Formula  Symmetry  Case  Theory  Remark  Energy of formation [eV]
FePd8  I4/mmm  neutral O interstitial, 27-atom cell, Fe-rich  r²SCAN  doubtful: it includes the strain energy of another functional's geometry  1.10
Mo₄S₂Se₅Te  Pm  neutral antisite Te on the Mo sublattice (next to 1 S, 3 Se and 2 Te), 24-atom cell, from the pure elements  DFT-LDA  -  5.10